Calculated properties

Formula, Space group, Theory, Result
Ga4Nb5(11-22) surface, #193, LDA, work function 4.6 eV
DyTcFe, Imma, r²SCAN, mean energy of a set of vacancies 2.43 eV